DFT results

Task: estimate the ωB97M-V//ωB97X-D3(BJ) result for gaseous Ti(SiH3)(OMe)2 (name: dimethoxo(silyl)titanium) (remark: not checked against measurements; a ground state's spin is unsure).
Answer: AIE (cation rearranges) 6.63 eV

Task: estimate the ωB97M-V//ωB97X-D3(BJ) result for gaseous SnCl(SMe2) (name: chloro(dimethyl sulfide)tin) (remark: not checked against measurements).
Answer: adiabatic IP 6.17 eV